LAK + Boltzmann transport with a constant mean free path predicts that Heusler Ni2HfAl [Fm-3m] (r2SCAN structure) (remark: the same calculation in r2SCAN missed its lab check; the mean Hall coefficient's sign depends on the scattering that is assumed) has an ordinary R_H (295 K, B → 0) of 0.076 ×10⁻¹⁰ m³/C.